Computed values

According to HISS, the $\mathrm{Al_{Hf}}$-$\mathrm{Al_{Hf}}$ associate in m-hafnium(IV) oxide (net spin 2 μB at charge +2 and 1 μB at charge +1) (remark: the same atoms are lower as another defect) has a mass-weighted displacement ΔQ between the charge states (+2/+1) of 3.64 amu^½ Å and a largest displacement of an atom between the charge states (+2/+1) of 0.36 Å.

At the HISS level, the $\mathrm{V_{C}}$-$\mathrm{Si_{C}}$ associate in diamond (carbon) (net spin 2 μB at charge 0 and 1 μB at charge -1) shows a mass-weighted displacement ΔQ between the charge states (0/-1) of 0.81 amu^½ Å and a largest displacement of an atom between the charge states (0/-1) of 0.13 Å.